Compound  Symmetry  System  Functional  Remark  Formation energy from the elements [eV per atom]
Sc₃YGe₈  C222, No. 21  -  vdW-DF2  doubtful: it includes the strain energy of another functional's geometry  -0.17
Sn3SiAs4S4  P1  -  vdW-DF2  doubtful: it relaxed to a cell whose proportions differ from the given one's by over 8%  -0.22
BiSn₂Au₃  P2₁/m, No. 11  -  DFT-r2SCAN  -  -0.05
BaCu2InSeS3  Cm  -  DFT-PBEsol  -  -0.77
Zn₃PdRh₂  P4/mmm, No. 123  -  DFT-HSE06  doubtful: it includes the strain energy of another functional's geometry  -0.63
Mg4Hf4SbAs3  Amm2  -  optB88-vdW  doubtful: it includes the strain energy of another functional's geometry  -0.52
PtSn₂S₆  C2/m, No. 12  atomically thin sheet, 1 ML  r2SCAN+D3(BJ)-ATM  doubtful: it includes the strain energy of another functional's geometry  -0.53
MnFe3Co3  Fmm2  -  DFT-PBEsol  -  0.05
ordered Sb₂S₀.₅Te₂.₅  Cm, No. 8  atomically thin sheet, 1 ML  DFT (LDA)  doubtful: it includes the strain energy of another functional's geometry  -0.07
In₂Ca₂SrAs₄  C2/m, No. 12  -  DFT-PBEsol  -  -0.78
GaSc₃  Pm3̄m, No. 221  -  DFT-HSE06  doubtful: it includes the strain energy of another functional's geometry  -0.31
Hf3Ni4Ge2Si2  Immm  -  AM05  doubtful: it includes the strain energy of another functional's geometry  -0.87
ordered Ba₁.₅Ca₀.₅CoNaN  Fmmm, No. 69  -  DFT-r2SCAN  -  -0.11
PbSnLa₄Ge₄  P4/m, No. 83  -  revTPSS  doubtful: it includes the strain energy of another functional's geometry  -0.87
Co₈Mn  I4/mmm, No. 139  -  PET-OMat-S (machine-learned potential)  -  0.04
HfNiSi3  Cmmm  -  r2SCAN+rVV10  -  -0.56
Nb₂SrBa₂O₈  R3̄m, No. 166  -  AM05  doubtful: it includes the strain energy of another functional's geometry  -2.85
AlZnBa₂  R3m, No. 160  -  DFT-PBEsol  -  -0.14
PbFeO₃  R3̄, No. 148  -  r2SCAN+rVV10  -  -1.35
YSeF  P-6m2  -  WC  -  -2.92
HfZr3S6Se2  Cm  -  rVV10  -  -1.60
In₂HgAgPd₄Sc₈  P2/m, No. 10  -  DFT-r2SCAN  -  -0.67
CrW₃Ta₂N₆  C2/m, No. 12  -  DFT-r2SCAN  -  -0.57
Ni₆PtFe₇  P4/mmm, No. 123  -  DFT-HSE06  doubtful: it relaxed to a cell whose proportions differ from the given one's by over 8%  -0.25
V₃S₄  C2/m, No. 12  -  RPA@PBEsol  doubtful: it includes the strain energy of another functional's geometry  -1.20
Hf₂TiWCrN₅  Imm2, No. 44  -  DFT-r2SCAN  doubtful  -1.33
WMnGa₂O₈  Cmmm, No. 65  -  DFT-r2SCAN  -  -2.10
AsP3  Cm  sheet, 1 layer  DFT (LDA)  doubtful: it includes the strain energy of another functional's geometry  0.15
BaMgCuAs2  I-4m2  -  WC  doubtful: it includes the strain energy of another functional's geometry  -0.72
Ru₄NbHf₅  P4/mmm, No. 123  -  DFT-HSE06  doubtful: it includes the strain energy of another functional's geometry  -0.78
SnPbS₂  P2₁/c, No. 14  -  BEEF-vdW  doubtful: it includes the strain energy of another functional's geometry  -0.56
Ni₅Ir₅La₂  Pmmm, No. 47  -  SevenNet-l3i5 (machine-learned potential)  -  -0.37